SnReS₄ (P3m1) | vdW-DF2 | DOS within ~0.2 eV of E_F 0.432 states/eV per atom | spin polarization near E_F 69.06 % | largest single-site spin moment (m_max) 0.743 μ_B
RuAg (Cmmm) | PBEsol | DOS within ~0.2 eV of E_F 1.302 states/eV per atom | average Fermi velocity 3.725 10⁵ m/s | spin polarization near E_F 3.09 % | largest single-site spin moment (m_max) 0.482 μ_B
Pt3Ni3Ge2Si (Pm), -4.5% biaxial strain in the (001) plane | LDA | DOS within ~0.2 eV of E_F 0.257 states/eV per atom
ordered Zr₀.₆Ti₀.₄N (C2/m) | r2SCAN+rVV10 | DOS within ~0.2 eV of E_F 0.384 states/eV per atom
K (Im-3m) | optB88-vdW | DOS within ~0.2 eV of E_F 0.660 states/eV per atom | average Fermi velocity 8.884 10⁵ m/s | arithmetic mean of the Voigt and Reuss shear moduli 2.84 GPa | Young's modulus (Voigt–Reuss–Hill average) 7.48 GPa | C11 9.01 GPa | C12 5.65 GPa [measured: shear modulus = 1.3 GPa (bcc), Young's modulus = 3.5 GPa, C11 = 3.7 GPa (cubic, single crystal, 295 K), C12 = 3.14 GPa (cubic, single crystal, 295 K)]
body-centered cubic Rb | optB88-vdW | DOS within ~0.2 eV of E_F 0.794 states/eV per atom | average Fermi velocity 7.650 10⁵ m/s | arithmetic mean of the Voigt and Reuss shear moduli 2.32 GPa | Young's modulus (Voigt–Reuss–Hill average) 6.29 GPa | C11 8.54 GPa | C12 6.40 GPa [measured: shear modulus = 0.91 GPa (bcc, 298 K), Young's modulus = 2.35 GPa (bcc), C11 = 2.96 GPa (bcc), C12 = 2.44 GPa (bcc)]
TiW (Cmmm), +2% (001) biaxial strain | revPBE | DOS within ~0.2 eV of E_F 1.387 states/eV per atom | average Fermi velocity 3.918 10⁵ m/s | E_strained − E_unstrained 11.19 meV atom⁻¹ | half-trace of the in-plane stress tensor (compression negative) 5.234 GPa
collapsed tetragonal CaFe2As2 (I4/mmm) | LDA | DOS within ~0.2 eV of E_F 0.485 states/eV per atom
ordered ZrS₀.₅Se₁.₅ (P3m1), in the unit cell of Mo₂SSe₃ | PBE+D3(BJ) | DOS within ~0.2 eV of E_F 0.650 states/eV per atom
ZrSSe (R3m), in the unit cell of MoSSe | TPSS | DOS within ~0.2 eV of E_F 0.725 states/eV per atom | average Fermi velocity 2.568 10⁵ m/s
Bi2FeAlO6 (P4/mmm), at 12 GPa | LAK (remark: doubtful: the run may have ended in a false, metastable or unconverged electronic or spin state) | DOS within ~0.2 eV of E_F 0.256 states/eV per atom | spin polarization near E_F -52.36 % | largest single-site spin moment (m_max) 2.403 μ_B
SnSi₂Ge₃ (P3m1), ε_[0001] = +1%, uniaxial | PBEsol | DOS within ~0.2 eV of E_F 0.067 states/eV per atom | E_strained − E_unstrained 0.997 meV atom⁻¹ | uniaxial normal stress (compression negative) 1.287 GPa
Ba₂NbTiO₆ (P4/mmm), applied [100]–[001] shear of +2.25% | PBEsol | DOS within ~0.2 eV of E_F 0.217 states/eV per atom | E_strained − E_unstrained 2.069 meV atom⁻¹ | shear stress σ_s 2.290 GPa
ordered FeNi₂Ge₀.₅Si₀.₅ (P4/mmm), +2% (001) biaxial strain | r²SCAN | DOS within ~0.2 eV of E_F 0.667 states/eV per atom | spin polarization near E_F -42.75 % | largest single-site spin moment (m_max) 2.836 μ_B
TaSi₃C₂Ge₂ (P3m1), under an applied pressure of 15 GPa | PBEsol | DOS within ~0.2 eV of E_F 0.253 states/eV per atom
La₂PtGeO₆ (R3̄) | AM05 | DOS within ~0.2 eV of E_F 0.443 states/eV per atom
rock-salt YBi (Fm-3m) | SCAN | DOS within ~0.2 eV of E_F 0.137 states/eV per atom
Co₃Ni₂Pd (P3̄m1) | rev-vdW-DF2 | DOS within ~0.2 eV of E_F 1.188 states/eV per atom | spin polarization near E_F -70.27 % | largest single-site spin moment (m_max) 1.693 μ_B
Sn₂AsI (Pmc2₁), ε_[001] = -1.6%, uniaxial | rev-vdW-DF2 | DOS within ~0.2 eV of E_F 0.211 states/eV per atom | E_strained − E_unstrained 0.751 meV atom⁻¹ | uniaxial normal stress (compression negative) -0.464 GPa
Li₂AgP (P6₃/mmc), under an applied pressure of 4.5 GPa | LDA (VWN) | DOS within ~0.2 eV of E_F 0.076 states/eV per atom
NaTl-type LiAl | r²SCAN | DOS within ~0.2 eV of E_F 0.121 states/eV per atom | T_m 988.8 K [measured: melting point = 993 K]
MoIr (P-6m2) | RPBE | DOS within ~0.2 eV of E_F 0.810 states/eV per atom | average Fermi velocity 5.537 10⁵ m/s | E − E(P3̄m1) -296.5 meV atom⁻¹
NbP (Fm3̄m) | PBEsol | DOS within ~0.2 eV of E_F 0.707 states/eV per atom
MgHfFe2Pt2 (Imm2) | PBE | DOS within ~0.2 eV of E_F 0.726 states/eV per atom | spin polarization near E_F -29.98 % | largest single-site spin moment (m_max) 2.427 μ_B